Task: estimate the HISS result for a C dangling bond (backed by three Si, a C adatom over a second-layer C) near the interface of SiO2 on the polar faces of 4H-SiC (0.5 Å into the amorphous SiO2 from interface 1, the Si face, (0001), of 4H-SiC against SiO2, total charge 0, reaction: C• + H2 → C-H + H) (remark: one path at one site in one model; the released atom ends up bonded, not free; the same calculation in HSE06 missed its lab check).
Answer: energy of the initial state relative to the neutral dangling bond alone and H2 in the gas 0.07 eV, energy of the transition state relative to the neutral dangling bond alone and H2 in the gas 0.71 eV, energy of the final state relative to the neutral dangling bond alone and H2 in the gas -2.32 eV and reaction energy from separated reactants to separated products -0.17 eV